Simulation summary

According to the study of a defect in HSE06 (with r²SCAN+rVV10's lattice and size correction), H_i in β-zirconium nitride chloride has an EA − E_VBM of the defect (HSE06) of 2.21 eV, a HSE06 depth of the defect's deepest level from the nearer band edge of 0.52 eV, a depth of the hydrogen interstitial donor level below the conduction band edge, from HSE06 of 0.52 eV and a HSE06 ΔE_form(H_i, q = +1) at the top of the valence band with the chemical potential taken from H2 gas of -0.44 eV.

According to the study of a defect in HSE06 (with r²SCAN's lattice and size correction), a vanadium substitutional on Sc in LaScSe3 (space group No. 62) has an EA − E_VBM of the defect (HSE06) of 0.40 eV and a HSE06 depth of the defect's deepest level from the nearer band edge of 0.17 eV.

At the the study of a defect in HSE06 (in r²SCAN's lattice) level, V on Al's site in Al2BiAs (space group I-42d) shows an EA − E_VBM of the defect (HSE06) of 0.89 eV and a HSE06 depth of the defect's deepest level from the nearer band edge of 0.43 eV.

According to the study of a defect in HSE06 (with r²SCAN's lattice and size correction), F on O's site in Sr2PO3N (space group Pnma) has an EA − E_VBM of the defect (HSE06) of 3.07 eV, a HSE06 depth of the defect's deepest level from the nearer band edge of 2.16 eV and a F donor level below the conduction band minimum (HSE06) of 2.16 eV.

According to the study of a defect in HSE06 (with r²SCAN's lattice and size correction), tin incorporated on the erbium sublattice in Er4Zr3O12 (space group P-1, triclinic) (remark: 4f levels left out) has an EA − E_VBM of the defect (HSE06) of 3.86 eV, a HSE06 depth of the defect's deepest level from the nearer band edge of 2.02 eV and a HSE06 dopant donor ionization energy EC − ED of 2.02 eV.

At the the study of a defect in HSE06 (on r²SCAN+rVV10's structures) level, V_F in rorisite (calcium chloride fluoride) shows an EA − E_VBM of the defect (HSE06) of 6.65 eV, a HSE06-calculated depth of the deepest anion vacancy defect level, measured from the nearer of the VBM and CBM of 1.86 eV and a HSE06 donor ionization energy of 1.86 eV.

According to the study of a defect in HSE06 (in r²SCAN+rVV10's lattice), Cr on Al's site in Mg2Al2Se3S2 (space group P-3m1) has an EA − E_VBM of the defect (HSE06) of 0.38 eV and a HSE06 depth of the defect's deepest level from the nearer band edge of 0.39 eV.

According to the study of a defect in HSE06 (with r²SCAN's lattice and size correction), As_Ge in α-cristobalite germanium oxide has an EA − E_VBM of the defect (HSE06) of 4.13 eV, a HSE06 depth of the defect's deepest level from the nearer band edge of 1.40 eV and an As donor level below the conduction band minimum (HSE06) of 1.40 eV.

At the a hydrogen-like model (on r²SCAN's band mass) level, Cu on Se's site in CuAsSe (space group Pbcn) (remark: a hydrogen-like estimate) shows an EA − E_VBM of the defect (HSE06) of 0.02 eV and a HSE06 depth of the defect's deepest level from the nearer band edge of 0.02 eV.

At the the study of a defect in HSE06 (with r²SCAN's lattice and size correction) level, Nb on Zr's site in monoclinic ZrO2 (space group P21/c) shows an EA − E_VBM of the defect (HSE06) of 4.32 eV, a HSE06 depth of the defect's deepest level from the nearer band edge of 1.60 eV and a HSE06 dopant donor ionization energy EC − ED of 1.60 eV.